formula	theory	structural relaxation energy associated with the first electron [eV]	vertical excitation energy of the first trapped electron to the conduction band edge [eV]
vacancy on a fourfold site neighboring Ti in HfO2 for Δμ(O) = −3.8 eV	hybrid DFT (HSE06)	1.10	3.52